Simulation summary

* tetragonal Cd2TeSe (P-4m2, No. 115), self-trapped hole: r²SCAN+rVV10 (remark: no self-trapped carrier was found) polaron stabilization energy 0.00 eV
* monoclinic CsPbAsO4 (P21/m, No. 11), self-trapped hole: r²SCAN polaron stabilization energy 0.84 eV, E_t − E_v 2.18 eV, structural distortion energy ΔE_dist 1.34 eV, barrier height for site-to-site hopping 0.29 eV